DFT results

rock-salt SrS (space group Fm-3m) by DFT (PBEsol) -> static relative permittivity 11.4 [experiment: static permittivity = 9.4]
Hg2 S1 Se1 (space group P3m1), -3% biaxial strain in the (0001) plane, other dimensions held by DFT-LDA -> calculated band gap 0.00 eV